First-principles data

## As on Ga's site near the interface of Al2O3 on As-terminated In0.5Ga0.5As(001), 8.4 Å into the In0.5Ga0.5As from interface 2, the lower As-terminated (001) face of In0.5Ga0.5As against Al2O3, at a site bonded to 4 As
TASK results
remark: one site in one model; the same calculation in HSE06 missed its lab check
transition level above valence band of In0.5Ga0.5As (+2/+1): 0.12 eV
transition level above valence band of In0.5Ga0.5As (+1/0): 0.44 eV